We ran HSE06@PBE on a 2D sheet of ordered SnSe<sub>1.5</sub>S<sub>0.5</sub> and found that its ionisation energy is 6.60 eV.
We ran r2SCAN on aluminum incorporated on the silicon sublattice (3-fold site) in hafnium nickel silicide (Hf<sub>3</sub>Ni<sub>2</sub>Si<sub>4</sub>) (C2/m) (1 out of 12) and found that its a-axis length is 9.609 Å, its unit-cell parameter b is 3.922 Å, its unit-cell edge length c is 7.579 Å, its mean dopant–neighbour distance over the 3 closest atoms is 2.380 Å and its relative change in volume per atom is 0.948 %.
We ran HSE06 on Pb substituting for Ge (site 1 of 2) in Pd2Ge (P31m) (1 in 9) and found that its N(E) within ~0.4 eV of E<sub>F</sub> is 0.185 states/eV per atom.
When the (10-10) surface of niobium chromium silicide (NbCrSi) (P-62m) (5.7 Å slab) is calculated with PBEsol, the surface energy is 3.14 J m⁻².
When platinum niobium telluride (PtNb<sub>2</sub>Te<sub>6</sub>) (C2/m) is calculated with HSE06, the N(E) within ~0.4 eV of E<sub>F</sub> is 0.211 states/eV per atom.
We ran PBEsol on magnesium zinc cadmium telluride (Mg<sub>2</sub>ZnCdTe<sub>4</sub>) (I-4) and found that its electron effective mass m* is 0.13 mₑ.
When Cd substituting for Au in CaYAuAg (F-43m) (1 in 8) is calculated with MS-PBEl, the N(E) within ~0.4 eV of E<sub>F</sub> is 0.651 states/eV per atom.
When a (10-10) film of HfZr2C3 (about 11 Å thick ({211} on the underlying cubic axes), with Ge for the outermost C) is calculated with r2SCAN, the E<sub>vac</sub> − E<sub>F</sub> is 4.74 eV.
When tantalum incorporated on the molybdenum sublattice (site 2 of 2) in molybdenum aluminum carbide (Mo<sub>2</sub>AlC) (R3m) (1 out of 14) is calculated with optB88-vdW, the N(E) within ~0.4 eV of E<sub>F</sub> is 0.576 states/eV per atom.
We ran r²SCAN+SOC on the (11-20) InAl<sub>4</sub>P<sub>3</sub>Sb<sub>2</sub> surface (R3m) (4.1 Å slab) (remark: doubtful: it includes the strain energy of another functional's geometry) and found that its surface energy is 0.55 J m⁻².
When the (100) surface of vanadium platinum nitride (V<sub>3</sub>PtN) (C2/m) (13.2 Å slab) is calculated with HSE03, the N(E) within ~0.2 eV of E<sub>F</sub> is 0.629 states/eV per atom.
When a sheet of Mo2STe3 (C2/m) (4 layers) is calculated with rVV10, the ionisation energy is 4.43 eV.
When Ru substituting for Co in CoAu2AgIn (P3m1) (1 in 6) is calculated with r2SCAN, the N(E) within ~0.4 eV of E<sub>F</sub> is 0.435 states/eV per atom, the electron spin polarization in an energy window around E<sub>F</sub> is -20.84 % and the largest local magnetic moment (spin contribution) is 1.995 μ_B.
We ran PET-MAD-S 1.6 (machine-learned potential) on the (11-20) intermetallic InSn surface (P-6m2) (9.7 Å slab) and found that its surface energy is 0.34 J m⁻².
When the (11-20) surface of Mo2CoNiSi2 (R3m) (5.8 Å film) is calculated with HSE12s (remark: doubtful: it includes the strain energy of another functional's geometry), the surface energy is 2.10 J m⁻².
We ran HISS on the (110) intermetallic Fe<sub>3</sub>Co<sub>2</sub>Ni surface (P4mm) (5.2 Å slab) and found that its E<sub>vac</sub> − E<sub>F</sub> is 4.01 eV.
We ran HISS on zirconium tantalum tin selenide (ZrTaSn<sub>2</sub>Se<sub>8</sub>) (P2/m) and found that its N(E) within ~0.4 eV of E<sub>F</sub> is 0.154 states/eV per atom.
We ran r2SCAN on intermetallic Ti<sub>2</sub>ZrCoRh<sub>2</sub> (I4mm) and found that its net spin moment is 0.10 μB per atom.
We ran r2SCAN on iron incorporated on the iridium sublattice in iridium diphosphide (P2<sub>1</sub>/c) (1 out of 12) and found that its computed widest band gap in the vicinity of the Fermi level is 0.721 eV and its computed E<sub>LUMO</sub> − E<sub>HOMO</sub> is 0.000 eV. Experiment gives undoped IrP2 (arsenopyrite, P21/c) an optical gap of 1.0 eV (powder, 295 K, approximate, diffuse reflectance).
We ran PBEsol on a slab model of the (10-10) surface of intermetallic CrRh<sub>2</sub> (~12 Å thick) and found that its E<sub>vac</sub> − E<sub>F</sub> is 4.90 eV.
We ran PET-OMat-S (machine-learned potential) on the (110) intermetallic Sc<sub>5</sub>ZrRh<sub>4</sub> surface (P4/mmm) (6.8 Å slab) and found that its surface energy is 1.44 J m⁻².
We ran HSE12s on the (11-20) surface of lithium strontium zinc fluoride (LiSrZnF<sub>6</sub>) (P312) (7.7 Å slab) (remark: doubtful: it includes the strain energy of another functional's geometry) and found that its surface energy is 0.35 J m⁻².
When the (110) intermetallic CoPt<sub>2</sub>Ni surface (Pmm2) (8.6 Å slab) is calculated with rev-vdW-DF2, the net spin moment is 0.85 μB per atom.
When arsenic incorporated on the tellurium sublattice (site 7 of 8) in ordered Cd<sub>0.375</sub>Zn<sub>0.625</sub>Te (P1) (1 out of 16) is calculated with r2SCAN, the a-axis length is 4.367 Å, the unit-cell parameter b is 9.958 Å, the unit-cell edge length c is 11.71 Å, the mean dopant–neighbour distance over the 4 closest atoms is 2.495 Å and the relative change in volume per atom is -1.642 %.